crystal & symmetry & system & method & remark & result \\
\hline
Zr$_{4}$MoIn$_{3}$ & P4/mmm & neutral missing In atom (13-fold site), 32-atom cell, chemical potentials of the pure elements & OFR2 & doubtful: it includes the strain energy of another functional's geometry & ΔE$_{f}$ 1.8 eV \\
HfNb2Mo & P4/mmm & Pb substituting for Nb, 1 in 16 & HSE & - & N(E) within ~0.4 eV of E$_{F}$ 0.827 states/eV per atom \\
Ta$_{4}$W(100) surface & I4/m & film thickness 7.3 Å & GAM & - & N(E) within ~0.2 eV of E$_{F}$ 1.018 states/eV per atom \\
MnFeS$_{3}$(010) surface & P2$_{1}$/m & film thickness 6.5 Å & GGA-PBEsol & doubtful & mean NN distance 2.131 Å; slab thickness d between the centres of the outermost atoms 5.543 Å; minimum atomic pair distance r$_{min}$ 2.088 Å \\